DFT results

We ran PBEsol on rescaled r²SCAN geometries on (111) cleavage through a layer of substitutional Sn on Cu sites in Cu (space group #225) (9.04 Sn atoms/nm² (1 per 2 primitive surface cells), charge-neutral supercell, cleaved between atomic layers 2.06 Å apart) (remark: the same calculation in r2SCAN missed its lab check; the guests by themselves already part the crystal) and found that its change in relaxed work of separation per Sn atom (bulk-to-surface segregation energy, negative if embrittling) is -1.29 eV and its relative change in relaxed work of separation with respect to the pure crystal is -57.0 %.